Calculated properties

Crystal & Space group & Theory & Result \\
\hline
Eu$_2$TeI$_2$ & R$\bar{3}$m, no. 166 & r2SCAN+rVV10 & absolute value of the spin moment μ$_S$ at the Eu site (SOC included) 6.88 μB; total spin magnetization with SOC 13.96 μB per formula unit \\
IrFeCr$_2$ & Pmmm, no. 47 & r2SCAN & absolute value of the spin moment μ$_S$ at the Cr site (SOC included) 2.80 μB; absolute value of the spin moment μ$_S$ at the Fe site (SOC included) 3.00 μB; absolute value of the spin moment μ$_S$ at the Ir site (SOC included) 0.23 μB; total spin magnetization with SOC 3.14 μB per formula unit \\